Simulation summary

Within r2SCAN meta-GGA, CoZnAs [P4/nmm] is found to have a L* of 69, an a* (CIELAB colour) of -1, a colour coordinate b* of 4 and a CIELAB chroma C* of 4.
LaRh₂Zn₉ [I4₁/amd, No. 141] was studied in r2SCAN meta-GGA, where its lanthanum 5d density of states at the Fermi energy per eV per lanthanum atom equals 1.02, its lanthanum 4f density of states at the Fermi energy per eV per lanthanum atom equals 0.14, its rhodium 4d density of states at the Fermi energy per eV per rhodium atom equals 0.50 and its zinc 3d density of states at the Fermi energy per eV per zinc atom equals 0.010.
As₂Sc₃ [P4/m, No. 83] was studied in r2SCAN meta-GGA, where its saturation magnetization equals 0.11 T and its spin polarisation at the Fermi level equals -9 %.
Within r2SCAN meta-GGA, genthelvite (Be₃O₁₂SSi₃Zn₄) is found to have a splitting of the top two valence bands of 0.00 eV.
Ag₃CoF₆ [P2₁/c, No. 14] was studied in r2SCAN+U, where its principal EFG component Vzz at the Co site equals 19.4 ×10²¹ V/m², its Co-site field-gradient asymmetry parameter equals 0.05, its absolute value of the nuclear quadrupole coupling constant of cobalt equals 197 MHz and its max. NQR freq. (Co) equals 42.2 MHz.
Ca2MnF6 [P42/mnm] was studied in r2SCAN+U, where its ΔHf equals -3.76 eV/atom.
B₂H₂In₂Na₂O₁₈P₄ [P2₁/c, No. 14] was studied in r2SCAN meta-GGA, where its principal EFG component Vzz at the B site equals -0.27 ×10²¹ V/m², its B-site field-gradient asymmetry parameter equals 0.81, its absolute value of the nuclear quadrupole coupling constant of boron equals 0.265 MHz and its max. NQR freq. (B) equals 0.146 MHz.
Pt3GeBi5 [P31m] was studied in r2SCAN+rVV10, where its real part of the dielectric constant at a wavelength of 633 nm equals -0.30 and its imaginary dielectric function ε2(633 nm) equals 30.